Simulation summary

At the RPBE//r2SCAN+rVV10 level, the reaction Ga* + 3 F* + 3 H(Me2amd)(g) → Ga vacancy + Ga(Me2amd)3(g) + 3 HF(g) (Me2amd = N,N'-dimethylacetamidinate) at a top Ga atom (originally bonded to 5 F) on amorphous GaF3 (1.39 nm² cell) (remark: r2SCAN+rVV10 missed its lab check on which materials etch; one site of one small amorphous model) shows a ΔE_overall per atom removed of 2.51 eV.